Computed values

PBEsol+DMFT predicts that a (111) slab of L12 PtNi₃ (4.2 Å thick) has a largest lasting moment of a d shell in the paramagnet of 0.608 μB, a largest instantaneous moment of a d shell of 1.061 μB and a mass enhancement of the quasiparticles of 3.188.
PBEsol+DMFT predicts that Zr substituting for La in LaRuAsO in P4/nmm (25% Zr) has a largest lasting moment of a d shell in the paramagnet of 0.042 μB and a largest instantaneous moment of a d shell of 1.460 μB.